Computed values

DFT-LDA predicts that a (100) film of MgMnGe (about 8 Å thick, with Zn for the outermost Mg) has an average DOS within approximately ±0.2 eV of the Fermi level of 0.660 states/eV per atom, a spin polarization near the Fermi level of -22.56 % and a largest local magnetic moment (spin contribution) of 3.554 Bohr magnetons.
r2SCAN meta-GGA predicts that rhombohedral BiCa$_2$Sb [No. 160] has an average DOS within approximately ±0.2 eV of the Fermi level of 0.099 states/eV per atom.